Simulation summary

SevenNet-0 (machine-learned potential) gives AgZnPO4 (I-4) an enthalpy of formation of -1.66 eV/atom. GGA-PBEsol gives TiPt2 (I4/mmm) an enthalpy of formation of -0.82 eV/atom.